Computed values

cubic quadruple perovskite LaMn₇O₁₂(100) surface, top layer LaMn₃O₄, then 2 O
functional: r2SCAN
work function: 2.59 eV

lanthanum aluminate (LaAlO₃) (space group Cmcm), La self-interstitial (Laᵢ), in the growth that favours it most
functional: r²SCAN with HSE06 band edges
remark: further charges may be stable
midgap formation energy: -1.33 eV

Heusler Cu₂InMn(110) surface, top layer Cu2InMn, then Cu2InMn
functional: r2SCAN
magnetization integrated within the sphere around each topmost Mn atom: 4.21 μ_B

Cl₂Cu₂O₆Se₂Sr(001) surface (space group P2₁), top layer Cu, then SeO₂Cl, from the bulk band edges
functional: HSE06
E_vac − E_CBM: 4.43 eV

AgZnInTe3 (space group Cm)
functional: r²SCAN+rVV10 with HSE06 band edges
p-type doping limit above the VBM: -0.03 eV
n-type doping limit (E_CBM − E_F): 0.32 eV

KTP-type KO₅PSn, Cl-on-O substitution (Cl_O), site 4a at 0.24 0.54 0.68
functional: r²SCAN with HSE06 band edges
no. of unpaired electrons for defect charge +1: 0.00
no. of unpaired electrons for defect charge 0: 1
no. of unpaired electrons for defect charge -1: 0.00

boron nitride (BN) (space group F4̄3m), interstitial H atom neighboring a C-on-B substitution (Hᵢ–C_B)
functional: HSE06
remark: shallow levels aren't counted
highest stable charge state: 2 e
most negative thermodynamically stable charge state: -2 e

Al₄CdSSb₄ (space group R3m), Al monovacancy (V_Al), site 3a at 0 0 0.79
functional: r²SCAN+rVV10 with HSE06 band edges
zero-phonon line energy E_ZPL for capture of an electron by the defect with charge -1: 0.74 eV
Franck–Condon shift for electron capture at charge -1: 0.23 eV
mean energy of the phonons coupled to electron capture by a center of charge -1: 24 meV
Huang–Rhys factor (lower bound) for electron capture in the -1 charge state: 9.6
classical ΔE_b for nonradiative electron capture at charge -1: 0.28 eV
E_em (radiative e⁻ capture, initial charge -1): 0.51 eV

Bi₂INdO₄ (space group P4/mmm), Te-on-I substitution (Te_I), in the growth that favours it most
functional: r²SCAN with HSE06 band edges
E_form at the VBM (q = +3): 0.13 eV
E_form at the VBM (q = +2): -0.06 eV
E_form at the VBM (q = +1): -0.09 eV
E_form at the VBM (q = 0): 0.51 eV
E_form at the VBM (q = -1): 1.70 eV

AgAu₂F₈ (space group P2₁/c)
functional: r2SCAN
energy above the ground-state hull: 0.0 meV per atom
cohesive energy: 2.76 eV per atom
volumetric mass density: 6.84 g cm⁻³
ΔE_f with SOC: -1.265 eV per atom

Ba₂LaO₆Ta(111) surface (space group P2₁/c), top layer 2 O, then 2 O and O
functional: r2SCAN
occupied surface-state energy relative to the VBM: 0.17 eV
mean of the two principal surface stresses (tension positive): 0.3 N/m

Hf₃O₈Si(112) surface (space group I4̄2m), top layer 3 O, then O and Hf₃Si, from the bulk band edges
functional: r2SCAN
E_vac − E_CBM: 3.43 eV

Al₂GeSe (space group I4̄2d), interstitial H atom (Hᵢ), in the growth that favours it most
functional: r²SCAN with HSE06 band edges
remark: further charges may be stable
midgap formation energy: 1.45 eV

YPtSi (space group Pnma), (001) surface, ending in PtSi over Y
functional: r2SCAN
work function: 4.42 eV

HfZrO4 (space group Pc), Sc on Hf's site next to Ti on Hf's site, an ordered alloy
functional: PBE0
remark: the host may rearrange around Sc_Hf–Ti_Hf(+1)
binding energy (> 0 is attractive) for (Sc_Hf-Ti_Hf)⁺ formed from Sc_Hf⁰ + Ti_Hf⁺: 0.10 eV

Ti₀.₅Ta₀.₅C (space group Fm3̄m), randomly substituted solid solution
functional: r2SCAN
mean separation between nearest-neighbor titanium and carbon atoms: 2.19 Å
mean separation between nearest-neighbor tantalum and carbon atoms: 2.21 Å

BiO₅PbV(111̄) surface (space group C2/m), top layer Pb, then O, from the bulk band edges
functional: HSE06
E_vac − E_CBM: 1.92 eV

CuMg₃PtRhY₃(112̄0) surface (space group P6̄), top layer Mg, then 2 Y
functional: r2SCAN
work function: 3.11 eV

YSbS3 (space group P21/m), F on S's site, site 2e at 0.81 0.25 0.97, in the growth that favours it most
functional: r²SCAN+rVV10 with HSE06 band edges
midgap formation energy: 0.84 eV

rutile germanium dioxide (space group P4₂/mnm), Ge-vacancy-assisted migration of Ge-site In, 5- charge state
functional: r2SCAN
remark: The guest and the vacancy have formal charges of one sign, so they may repel, and be kept together only by the definition
migration barrier E_m in the [1 1̄ 0] direction: 2.78 eV
energy of the highest saddle point for an impurity jump: 2.06 eV
upper-bound estimate of the (1 1 0) in-plane migration energy barrier: 2.98 eV
3D migration energy E_m (upper bound): 3.28 eV

AsPd₅Y(100) surface (space group P4/mmm), top layer half a plane of YPd₂, then Pd₃As
functional: r2SCAN
outward displacement of the outermost Y atoms relative to the slab centre: -0.05 Å
outward displacement of the outermost Pd atoms relative to the slab centre: -0.16 Å

CoAs2O6 (space group P-31m), (10-11) surface, ending in O over O and As
functional: r²SCAN+U
occupied surface-state energy relative to the VBM: 0.22 eV
depth of empty surface states below the conduction band minimum: 0.16 eV
mean of the two principal surface stresses (tension positive): 1.8 N/m

GeNa₃Te₃(100) surface (space group P2₁/c), top layer Na, then Te
functional: r²SCAN+rVV10
mean of the two principal surface stresses (tension positive): 0.3 N/m

strontium fluoroberyllate (SrBeF₄) (space group P2₁/c), (111̄) surface plane, top layer F (out of 3 F), then 2 F (out of 3 F) and Sr, from the bulk band edges
functional: HSE06
E_vac − E_VBM: 10.50 eV